{"compound": "MgZnSe2", "space_group": "P-4m2", "system": "Nb_Zn, ordered alloy", "method": "DFT-HSE06", "lowest value of q among the stable charge states [e]": 0.00}
{"compound": "amorphous In-Ga mixed oxide with a molar In-to-Ga ratio of 1:1", "system": "O atom (bonded to 3 In and 1 Ga at 1.85 to 2.34 Å), defect-free quenched configuration #7", "method": "HSE06 on r2SCAN geometries", "remark": "such values missed their lab check; a learned potential made the glass", "nuclear quadrupole coupling constant C_Q of ¹⁷O [MHz]": -2.69}
{"compound": "the reaction Zr(CH2)(CH3)Cp2* → Zr(CH3)Cp2* + CH2* on Al-terminated D023-ZrAl3(110)", "method": "optB88-vdW//rev-vdW-DF2", "remark": "this method puts whole depositions too far uphill", "reaction energy E_rxn, non-interacting separate adsorbates [eV]": -0.22}
{"compound": "amorphous In-Ga-Zn oxide (In:Ga:Zn = 5:1:6)", "system": "O atom (bonded to 3 In and 1 Zn; 2.91 Å from the defect) at an O vacancy holding two H (charge 0; as two H on metals; the missing O was bonded to 1 In and 2 Zn; nearest metals Zn at 1.9 Å, In at 2.1 Å, Zn at 2.1 Å, Zn at 2.8 Å and Zn at 3.0 Å)", "method": "DFT-r2SCAN", "remark": "not checked against measurements; a learned potential made the glass; includes a lasting rearrangement of the glass; with the core hole its sign may differ", "initial-state contribution to the O 1s binding energy shift from the average over O atoms in the defect-free film [eV]": 0.12, "defect-induced initial-state shift in the O 1s binding energy of the same atom [eV]": 0.03}
{"compound": "AlH3(N(CH3)3) adsorbed on Al/Sc-terminated Al3Sc(111) precovered with 3.0 (Cp) per nm²", "system": "supercell area of 2.03 nm²", "method": "RPBE//rev-vdW-DF2", "remark": "the same calculation in rev-vdW-DF2 missed its lab check on clean surfaces; the surface itself rearranges; an adsorbed state may be short-lived; it may split as it lands; may include a further rebuilding of the surface; the clean surface's cell may differ in width", "change in adsorption energy relative to the clean surface (positive = weaker binding) [eV]": 0.68}
{"compound": "amorphous phase of In-Ga-Zn-O with 3:1:1 cation stoichiometry", "system": "mean spectrum of 64 random O atoms, free of defects, 1 eV spectral broadening, measured ZnO peak used as the energy calibration standard", "method": "LAK with a full core hole on r2SCAN geometries", "remark": "not checked against measurements; a learned potential made the glass", "O K-edge absorption cross section at the 1st of 2 peaks [Mb]": 0.92, "O K-edge XAS peak cross-section (peak 2 of 2) [Mb]": 0.71}
{"compound": "monoclinic zirconia", "system": "Ca_Zr–H_i complex, charge 0, spin 1/2, about C1 symmetry, nucleus: Zr with 7 O at 2.07 to 2.23 Å, 3.56 Å from the atom with the most spin, mean of 2 alike", "method": "PBEsol on HSE06 geometries", "remark": "this charge is never the stable one; the isotropic part lacks core polarization", "Zr-91 spin-dipolar hyperfine constant A_dip (A∥ = A_iso + 2A_dip) [MHz]": -0.59}
{"compound": "O vacancy close to the GaN(0001)/Al2SiO5 interface", "system": "d = 3.0 Å into a-Al2SiO5 from interface 1 (GaN Ga face (0001) / Al2SiO5), site bonded to 1×Al + 1×Si", "method": "DFT-HSE06", "remark": "one site in one model; shallow levels aren't counted; includes a wider rearrangement of the stack; a lower structure may be missing", "lowest-energy charge state with the Fermi level at the GaN valence band edge [e]": 2, "thermodynamically stable charge state at EF = E_CBM in GaN [e]": 0.00}
{"compound": "amorphous phase of In-Ga-Zn-O with 1:3:2 cation stoichiometry", "system": "mean spectrum of 64 random O atoms, free of defects, 1 eV spectral broadening, measured ZnO peak used as the energy calibration standard", "method": "r2SCAN with half a core hole", "remark": "not checked against measurements; a learned potential made the glass", "O K-edge peak absorption cross section (single peak) [Mb]": 1.01}
{"compound": "pristine GaN (10-10) facet", "system": "O atom (in OH; bonded to H, and to Ga of the surface) of reacted H2O (split into OH (on Ga) and H (on N)), coverage 1.01 × 10¹⁴ cm⁻²", "method": "PBEsol ΔSCF on r2SCAN+rVV10 geometries", "remark": "not checked against measurements; other products may be lower", "XPS chemical shift of O 1s vs. O bonded to 2 H in H2O(g) [eV]": -4.29}
{"compound": "α-bismuth selenide", "system": "F_i", "method": "r2SCAN+rVV10 with HSE06 band edges", "remark": "a lower state may be missing; spin-orbit coupling matters here, and is left out; this method missed its lab check", "charge-state transition level (−/+) referenced to the VBM [eV]": 0.24, "charge-state transition level (−/+) under the CBM [eV]": 0.57}
{"compound": "lone tantalum (Ta) atom on free-standing pristine monolayer h-BN, lattice stretched 6% in both in-plane directions", "system": "landing site, 72 atoms in the sheet supercell", "method": "HSE06+rVV10 on r2SCAN+rVV10 geometries", "top filled electronic level, measured from the vacuum level on the side where the atom sits [eV]": -4.45, "E_LUMO vs. vacuum level on the side with the atom [eV]": -2.53}
{"compound": "C vacancy with added H near the interface of nitrided SiO2 on the polar faces of 4H-SiC", "system": "d = 3.8 Å into 4H-SiC, interface 1, 4H-SiC (0001) (Si face)/nitrided SiO2", "method": "DFT-HSE06", "remark": "one site in one model; shallow levels aren't counted; the passivant doesn't stay bonded at the defect; the defect moves or rebonds away from this site", "lowest-formation-energy charge state with the Fermi level at the valence band edge of 4H-SiC [e]": 3, "defect charge state with the Fermi level at the conduction band edge of 4H-SiC [e]": -1}
{"compound": "gaseous NiOCl", "system": "name: chlorooxonickel", "method": "binary-encounter-Bethe (BEB) theory on G0W0 levels//ωB97X-D3(BJ)", "remark": "not checked against measurements", "Maxwellian-averaged ionization rate coefficient at an electron temperature of 2 eV [m³/s]": 1.2e-16, "Maxwellian-averaged ionization rate coefficient at an electron temperature of 3 eV [m³/s]": 1.2e-15, "Maxwellian-averaged ionization rate coefficient at an electron temperature of 5 eV [m³/s]": 8.8e-15, "Maxwellian-averaged ionization rate coefficient at an electron temperature of 10 eV [m³/s]": 4.9e-14}
{"compound": "clean Si(001)-(2×1) surface", "system": "band of the antisymmetric Si-H stretch of SiH2 bonded to Cl and Ge (one mode per cell) at the reacting site after the step SiH3Cl(g) → SiH2Cl* + H* (at neighbouring atoms of two dimers in one row (bare Si and bare Ge)), 2.4 nm² surface cell", "method": "DFT-PBEsol", "remark": "not checked against measurements; the product may have lower forms", "surface-normal component of the infrared intensity per cell [km/mol]": 0.0}
{"compound": "ScF3(100) slab at its fivefold-coordinated site", "system": "reaction Sc* + 3 F* + DME(g) → Sc vacancy + ScF3(DME)(g) (DME = 1,2-dimethoxyethane) at a top Sc atom (originally bonded to 5 F), 1.62 nm² supercell", "method": "ωB97M-V//r2SCAN+rVV10", "remark": "not checked against measurements; includes a rearrangement of the surface; the vacancy's form may be peculiar to r2SCAN+rVV10", "net reaction energy per atom removed [eV]": 3.47}
{"compound": "reaction Ru(CH2CHCHCH2)(PhEt)* → Ru(CH2CHCHCH)(PhEt)* + H* on Ru(0001) precovered with 7.5 CO per nm²", "system": "1.59 nm² cell, PhEt: ethylbenzene", "method": "harmonic transition-state theory on optB88-vdW//rev-vdW-DF2", "remark": "the same calculation in rev-vdW-DF2 missed its lab check on clean surfaces' barriers; an adsorbate's ring lies on the surface, and has nearly left its metal; an adsorbed state may be short-lived; may be too fast, as any rise to the separated fragments isn't counted", "log10 of the rate constant of the forward reaction in s⁻¹ at 200 °C": 9.8, "log10 of the rate constant of the forward reaction in s⁻¹ at 300 °C": 10.5, "log10 of the rate constant of the forward reaction in s⁻¹ at 400 °C": 11.0}
{"compound": "dissociation of adsorbed SiCl4 into adsorbed SiCl3 and adsorbed Cl on the Si-terminated (10-12) surface of NbSi2 precovered with 9.1 Cl per nm²", "system": "supercell area of 1.53 nm²", "method": "RPBE//rev-vdW-DF2", "remark": "the surface itself rearranges; the layer rearranges into a lower form than its reference; the layer has a lower arrangement that the search missed; the barrier may be too high, as the path starts above the reactants' lowest state; counts from the reactant's rearranged layer; the top may be too high, as its layer is in a higher form than the reactant's; the search may have missed a lower arrangement of the layer; may include a further rebuilding of the surface; the barrier may be too low, as DFT didn't follow the whole path; the reactant is unbound in this method, so this means little", "activation energy from the adsorbed reactant [eV]": 2.89}
{"compound": "initially clean rutile GeO2(110) with 1.9 O atoms per nm² each replaced by 2 F atoms", "system": "1.07 nm² supercell", "method": "HSE06//r2SCAN+rVV10", "remark": "sensitive to the slab's thickness", "modification-induced vacuum level shift, measured against the potential deep inside the slab [eV]": 0.52}
{"compound": "MgZnO2", "space_group": "Pmc2_1", "system": "Er_Mg, ordered alloy, Δμ_Er = 0 eV and Δμ_Mg = 0 eV relative to the elemental phases", "method": "r2SCAN with HSE06 band edges", "remark": "the guest's 4f shell is frozen; not checked against measurements", "defect formation energy at the valence band maximum (q = +1) [eV]": -4.23, "E_form (EF at midgap) [eV]": -2.29}
{"compound": "perovskite BaZrO3 with 1 In substituting for Zr and 1 H interstitial per 8 formula units", "system": "configuration: lowest-energy found, stress: none, space group: Pm", "method": "DFT-PBEsol", "remark": "not checked against measurements", "lowest zone-centre optical mode frequency (41-atom cell, LO–TO splitting neglected) [cm^-1]": 33, "highest long-wavelength optical phonon frequency (41-atom cell, no longitudinal-transverse splitting) [cm^-1]": 3212}
{"compound": "initially bare Al(110), then modified (added Br: 8.9 per nm²)", "system": "recoil ejection of Br from the surface, kick along the outward normal to the Br atom, which has 1 Br-Al bond to the surface and is outermost, 0.90 nm² cell at 0 K", "method": "r2SCAN molecular dynamics", "remark": "this method missed its lab check on differences between elements' cohesive energies", "threshold recoil energy at which the Br leaves as Br3Al [eV]": 2.64}
{"compound": "an O vacancy with added NH near the interface of amorphous HfO2 on amorphous In2O3", "system": "1.3 Å into the amorphous In2O3 from interface 1", "method": "HISS", "remark": "one site in one model; the glass itself may hold the carrier; the passivant doesn't stay bonded at the defect; the defect moves or rebonds away from this site; an unsure charge correction; its depth differs with its charge; the same calculation in HSE06 missed its lab check", "(+5/0) charge transition level above the a-In2O3 VBM [eV]": 2.57}
{"compound": "molybdenite (molybdenum disulfide)", "space_group": "P6_3/mmc", "system": "F_S–Nb_Mo complex, 2H polytype, at the measured lattice, charge 0, atom: F with 2 Mo at 2.21 Å, 1 Nb at 2.22 Å and 1 S at 2.82 Å, part of the defect", "method": "r2SCAN ΔSCF", "remark": "such values missed their lab check, which had only other elements", "F 1s core-level shift with respect to F_S in the -1 charge state [eV]": 2.22, "initial-state F 1s binding-energy shift with respect to the F_S defect with charge -1 [eV]": 1.99, "F 1s XPS shift due to final-state effects (referenced to fluorine substituting for sulfur in the -1 charge state) [eV]": 0.23}